amorphous In-Ga oxide (In:Ga = 3:1), H atom (neighbours In at 1.92 Å (which has 5 O), In at 1.94 Å (5 O), In at 2.43 Å (6 O); nearest O at 2.44 and 2.58 Å) at interstitial H (charge -1; as H on metal; nearest metals In at 1.9 Å, In at 1.9 Å, In at 2.4 Å, In at 3.1 Å and In at 3.2 Å) by LAK on r2SCAN geometries (remark: such values missed their lab check, which had only other elements; a learned potential made the glass; usually not the lowest form at this charge) → quadrupole coupling C_Q of ²H 0.051 MHz, field-gradient asymmetry η 0.41
bare (110)-oriented molybdenum surface, C atom (bonded to 3 H and N; C-N 1.47 Å; one of 7 alike) of intact adsorbed Mo(NMe2)4, adsorbed at an areal density of 0.89/nm² by PBEsol ΔSCF on r2SCAN+rVV10 geometries (remark: not checked against measurements; partly dissociated, with a bond stretched by over 18%) → core-level C 1s binding-energy shift (relative to C bonded to 3 H and N in gaseous Mo(NMe2)4, after adding the adsorbate-free surface's work function) -0.53 eV
In₂O₃ with an amorphous structure, O atom (bonded to 3 In; 3.05 Å from the defect) at an O vacancy holding one H (charge +1; as H on metal; the missing O was bonded to 4 In; nearest metals In at 2.0 Å, In at 2.3 Å, In at 2.4 Å, In at 2.8 Å and In at 4.0 Å) by DFT-r2SCAN (remark: such values missed their lab check; a learned potential made the glass) → quadrupole coupling C_Q of ¹⁷O 3.93 MHz, field-gradient asymmetry η 0.50
polar orthorhombic (Pca21) Hf0.5Zr0.5O2 with Ba on 3.12% of the cation sites and compensating vacancies on 1.56% of the O sites, (001) film at -2% biaxial strain, one quasi-random Zr16Hf15BaO63 cell, uniform polarization reversal with oxygen crossing the cation planes, through Pbcm by DFT-PBEsol (remark: not checked against measurements) → switching barrier 123.9 meV per formula unit, energy of the reversed state relative to the start, with the dopants left in place 0.5 meV per formula unit, spontaneous polarization (half the charge switched along c) 62.5 μC/cm²
CdMg₃Te₄ (space group P-43m), iridium atom occupying a cadmium lattice site, atomically ordered alloy by r2SCAN+rVV10 with HSE06 band edges → lowest stable charge -1 e
amorphous InGaZnO_x (In/Ga/Zn molar ratio 3/2/1), O atom (neighbours Ga at 1.84 Å (which has 4 O), Ga at 1.88 Å (4 O), Zn at 2.00 Å (5 O)), defect-free, melt-quenched sample 8 by DFT-r2SCAN (remark: not checked against measurements; a learned potential made the glass) → initial-state O 1s binding-energy shift (relative to its element's mean in the defect-free film) 0.09 eV
proton dissociation step [In(C₃H₄N₂)₂(H₂O)₄]^3+ <=> [In(C₃H₄N₂)₂(OH)(H₂O)₃]^2+ + H^+ in water, ligand, in any protonation state: pyrazole by PBE0-D3(BJ)/SMD//B3LYP-D4 with no outer waters and a literature proton hydration energy (remark: the same calculation in ωB97M-V/SMD missed its lab check; the method's mean absolute error on like measurements is 4.1 log units) → pKa at 25 °C 1.4
bare (111)-oriented platinum surface, C atom (in CH3In; bonded to 3 H and In) of reacted InMe3 (split into CH3In (on Pt) and 2 × CH3 (on Pt)), adsorbed at an areal density of 0.94/nm² by r2SCAN ΔSCF on r2SCAN+rVV10 geometries (remark: not checked against measurements; other products may be lower) → initial-state part of the C 1s shift (relative to C bonded to 3 H and In in gaseous InMe3, after adding the adsorbate-free surface's work function) 2.12 eV
S-for-Si substitution near the Si₄O₅N₂/Si(001) interface, located in Si, interface 1 at a distance of 2.9 Å by DFT-HSE06 (remark: one site in one model; shallow levels aren't counted) → stable charge with the Fermi level at the VBM of Si 2 e, stable charge with the Fermi level at the CBM of Si 0.00 e
cubic diamond (carbon), lithium substitutional, total spin moment of 3 μB in the 0 charge state and 2 μB in the -1 charge state by DFT-r2SCAN (remark: the spin is unsure; such values missed their lab check) → emission width at 0 K (hole capture at charge -1) 0.26 eV
HfZrO₄ (hafnium zirconate) (space group Pc), yttrium–fluorine defect pair (Y(Hf)–F(O)), polar orthorhombic phase, Hf and Zr in alternate (001) planes, charge +1, spin 1/2, on the O site with 2 Hf and 1 Zr at a mean 2.11 Å, about C1 symmetry, nucleus: O with 2 Zr at 2.12 to 2.17 Å, 1 O at 2.35 Å and 1 Y at 2.35 Å, with the most spin by DD-PBE0 on HSE06 geometries (remark: a lower, rearranged state exists) → isotropic ¹⁷O hyperfine coupling a -47.1 MHz, axial ¹⁷O hyperfine coupling b (A∥ = a + 2b) -94.3 MHz, quadrupole coupling eQVzz/h of ¹⁷O -10.2 MHz, net spin on the atom (in its Voronoi cell) 0.607 electrons
hydroxylated α-cristobalite SiO₂(101) (single silanols, 4.9 OH/nm²), reaction OH* + NH3 → NH2* + H2O (surface group's replacement), calculated in a cell of 1.63 square nanometers by r2SCAN+rVV10 (remark: not checked against measurements) → adsorption energy before reaction (negative if bound) -0.73 eV, reaction energy (from the separated reactants to the separated products) 0.47 eV, reaction energy (from the separated reactants to the separated products, at the best site found) 0.41 eV, reaction energy (from the separated reactants to the adsorbed products, before desorption) -0.29 eV, desorption energy of the gaseous product 0.76 eV
4H-carborundum (space group P6₃mc), fluorine–vacancy defect pair (Fᵢ–Vac(Si)), Si(k) site, total magnetization 1 μ_B (q = -2) and 0 μ_B (q = -3) by DFT-r2SCAN (remark: such values missed their lab check) → relaxation energy (charge -2, from the geometry of charge -3) 0.30 eV, Huang Rhys factor (charge -2, from the geometry of charge -3) 5.5, effective phonon energy (charge -2, along the -2/-3 configuration coordinate) 44 meV, relaxation energy (charge -3, from the geometry of charge -2) 0.38 eV, Huang Rhys factor (charge -3, from the geometry of charge -2) 7.0, effective phonon energy (charge -3, along the -2/-3 configuration coordinate) 46 meV
wurtzite AlN with Be on 4.17% of the cation sites and Ge on 4.17% of the cation sites, stress-free, one quasi-random Al44Be2Ge2N48 cell by HSE06 on r2SCAN+rVV10 geometries (remark: this method missed its lab check) → calculated band gap (counting any defect levels) 5.27 eV
amorphous In-Ga oxide (In:Ga = 1:1), O atom (bonded to 3 Ga at 1.85 to 1.89 Å), defect-free, quenched sample 8 by DFT-r2SCAN (remark: such values missed their lab check; a learned potential made the glass) → quadrupole coupling C_Q of ¹⁷O 4.49 MHz, field-gradient asymmetry η 0.42
the reaction CF2* → CF* + F* on Rh(100) by RPBE//rev-vdW-DF2 (remark: not checked against measurements) → reaction energy (each species adsorbed separately) -0.77 eV
otherwise H-covered Si(001)-2×1, band of the antisymmetric Ge-H stretch of GeH3 bonded to Ge (mixed with the antisymmetric Ge-H stretch of GeH3 bonded to Si; 2 modes per cell) at the reacting site after the step Ge2H6(g) → GeH3* + GeH3* (at the two atoms of one dimer (bare Si and bare Ge)), 2.4 nm² cell by rev-vdW-DF2 (remark: the product may have lower forms) → mean length of the stretching bonds 1.541 Å
cubic Y2O3 (space group Ia-3), Ge on Y's site next to Zr on Y's site, in its lowest form at each charge by DD-r2SCAN (remark: the supercell may bias an open shell's anisotropy; not checked against measurements) → slope of the formation energy with tensile biaxial strain in the (001) plane (charge -1, Fermi level at the valence band top, minimum over orientations) -76 meV/%, slope of the formation energy with tensile biaxial strain in the (001) plane (charge -1, Fermi level at the valence band top, maximum over orientations) 53 meV/%, slope of the formation energy with tensile strain under uniaxial stress along [110] (charge -1, Fermi level at the valence band top, minimum over orientations) -56 meV/%, slope of the formation energy with tensile strain under uniaxial stress along [110] (charge -1, Fermi level at the valence band top, maximum over orientations) 69 meV/%
Pmc21 MgZnO₂ doped with 1.3×10^21 cm^-3 Nb on Mg sites (6.25% substitution), neutral dopants arranged periodically in an ordered alloy, fixed undoped r2SCAN cell, without spin-orbit interaction by LAK on r2SCAN geometries (remark: not checked against measurements) → shift of the valence band edge on doping (aligned at the host's cores) -0.058 eV, spectral weight kept by the valence band edge 93 %, share of the valence band edge on Nb 0.3 %, spin splitting of the valence band edge (minority minus majority) 0.007 eV, shift of the conduction band edge on doping (aligned at the host's cores) -0.051 eV, spectral weight kept by the conduction band edge 96 %
P on Si's site near the interface of pseudomorphic Si0.5Ge0.5 on Si(001), located in Si, interface 1 at a distance of 3.4 Å by HISS (remark: one site in one model; shallow levels aren't counted) → stable charge across the gap of Si0.5Ge0.5 1 e
6-coordinate surface site on α-AlF₃(01-12), reaction Al(py)2* + 3 F* → Al vacancy + AlF3(py)2(g) (py = pyridine) at a top Al atom (originally bonded to 6 F), simulation cell with a 1.92 nm² cross-section parallel to the surface by RPBE//r2SCAN+rVV10 (remark: not checked against measurements; a state may be metastable) → desorption energy of the etch product 2.52 eV
a-SiBCN containing 8 at.% H (Si₂₈B₂₄N₅₄C₈H₁₀ cell), reaction B-C + HBr → B-Br + H-C of one molecule with one B-C bond, mean of representative bonds, n = 3 by PBE0-D3(BJ) on r2SCAN+rVV10 geometries (remark: the same calculation in r2SCAN+rVV10 missed its lab check on reaction energies; the glass is a bond-switching model; this glass's gap and easiest reactions may be those of defects; many such bonds gave no path) → reaction energy (from the free gas and the empty glass, negative if favourable) 0.34 eV
initially bare hexagonal La2O3(0001), after adsorbing 1.7 HCl per nm², 1.20 nm² cell by r2SCAN+rVV10 → mean Bader charge before the modification (surface O bonded to 1 H of the added atoms) -1.38 e, mean Bader charge after the modification (surface O bonded to 1 H of the added atoms) -1.33 e, mean length of the intact back bonds to La before the modification (surface O bonded to 1 H of the added atoms) 2.347 Å, mean length of the intact back bonds to La after the modification (surface O bonded to 1 H of the added atoms) 2.585 Å
amorphous InGaZnO_x (In/Ga/Zn molar ratio 1/4/1), O atom (bonded to 1 In, 1 Ga and 1 Zn; 3.13 Å from the defect) at an O vacancy holding two H (charge +2; as one H on metal and a hydroxyl; the missing O was bonded to 1 In, 1 Ga and 1 Zn; nearest metals Ga at 2.1 Å, Zn at 2.2 Å, In at 2.7 Å, Ga at 2.8 Å and Zn at 3.1 Å) by HSE06 on r2SCAN geometries (remark: such values missed their lab check; a learned potential made the glass) → quadrupole coupling C_Q of ¹⁷O 5.83 MHz
the reaction Me-amd* + HI* → HMe-amd* + I* on Cu(111), HMe-amd: N,N'-dimethylacetamidine, Me-amd: N,N'-dimethylacetamidinate by rev-vdW-DF2 (remark: this method missed its lab check; no saddle, as the path falls straight to the products) → energy of the proposed path's top above the separately adsorbed reactants 0.00 eV
zinc-blende gallium monoarsenide (space group F-43m), vacancy–gallium defect pair (Vac(As)–Ga(As)), charge 0, spin 1/2, about C1 symmetry, nucleus: Ga with 3 As at 2.47 to 2.50 Å and 1 Ga at 2.58 Å, 2.58 Å from the atom with the most spin by PBEsol on HSE06 geometries → net spin on the atom (in its Voronoi cell) 0.101 electrons
rearranged form of bare monoclinic HfO2(001), then modified (added HCl: 8.5 per nm²), recoil ejection of HCl from the surface, HCl kicked as a whole along the outward surface normal, no covalent bonds to the surface, Cl outermost, 1.06 nm² cell, 0 K by RPBE on r2SCAN geometries (remark: not checked against measurements) → frozen-atom removal energy (to take neutral HCl far away with every atom frozen) -0.01 eV
non-crystalline In-Ga oxide of metal composition In:Ga = 2:1, O atom (neighbours In at 2.08 Å (which has 5 O), In at 2.12 Å (5 O), In at 2.18 Å (5 O), In at 2.61 Å (6 O); 2.58 Å from the defect) at interstitial H (charge -1; as H on metal; nearest metals In at 1.9 Å, In at 1.9 Å, Ga at 2.3 Å, In at 3.2 Å and Ga at 3.3 Å) by DFT-r2SCAN (remark: such values missed their lab check; a learned potential made the glass; usually not the lowest form at this charge) → quadrupole coupling C_Q of ¹⁷O 3.68 MHz, field-gradient asymmetry η 0.66
the gas-phase dissociation MnMe(CO)3 → MnMe(CO)2 + CO by CCSD(T)//ωB97X-D3(BJ) (remark: not checked against measurements; some of this molecule's thresholds have a large triples correction; a ground state's spin is unsure) → bond dissociation energy at 0 K 1.26 eV
amorphous-phase Y₂Si₂O₇, one Kr atom, at one cell's bottleneck, in a ring of 4 Y, 1 Si and 5 O atoms, centred 1.51 Å from the nearest atom of the undisturbed glass, closest contact Kr to O 2.53 Å, at the transition state by r2SCAN+rVV10 (remark: a learned potential made the glass; bonds of the glass change; counted from a lower form of the glass; a lower path may be missing) → harmonic wavenumber of the guest with the glass held still (highest mode) 220 cm-1, harmonic wavenumber of the guest with the glass held still (2nd highest mode) 140 cm-1
elementary step IrH(PF₃)₄* → IrH(PF₃)₃* + PF₃* over Ir(111) in the presence of 5.6 preadsorbed CO species per nm², 1.61 nm² of surface per periodic cell by r2SCAN+rVV10//rev-vdW-DF2 (remark: this method puts whole depositions too far uphill; an adsorbed state may be short-lived) → reaction energy (each species adsorbed separately) -3.47 eV
amorphous In-Ga-Zn oxide (In:Ga:Zn = 1:3:2), O atom (bonded to 1 In and 2 Zn; to 2 In and 2 Zn without the defect; 2.34 Å from the defect) at interstitial H (charge -1; as a hydroxyl; nearest metals Ga at 2.4 Å, Zn at 2.5 Å, In at 2.6 Å, Zn at 2.8 Å and Zn at 2.8 Å) by DFT-r2SCAN (remark: not checked against measurements; a learned potential made the glass; metals trap two of the electrons, and in HSE06 such forms are almost never as stable as charge +1; without the cell's charged background, about 0.2 eV higher per unit of positive charge; with the core hole its sign may differ) → initial-state O 1s binding-energy shift (relative to its element's mean in the defect-free film) -0.68 eV, initial-state O 1s binding-energy shift (relative to the same atom without the defect) -0.26 eV